Calculated properties

compound & symmetry & theory & remark & magnetic moment [Bohr magnetons per atom] \\
\hline
orthorhombic YTaN2 & Pnma, #62 & r2SCAN meta-GGA & - & 0.00 \\
orthorhombic Co5Ga6 & Immm, #71 & r2SCAN meta-GGA & - & 0.00 \\
cubic Hf3Ga2N & P4132, #213 & r2SCAN meta-GGA & the magnetic order is undecided & 0.08 \\
orthorhombic Y2AlTe & Cmcm, #63 & r2SCAN+rVV10 & - & 0.00 \\